DFT results

At the B3LYP level, Si$_{2}$Se (space group Cmcm, No. 63) shows a volume of 35.5 Å³/atom.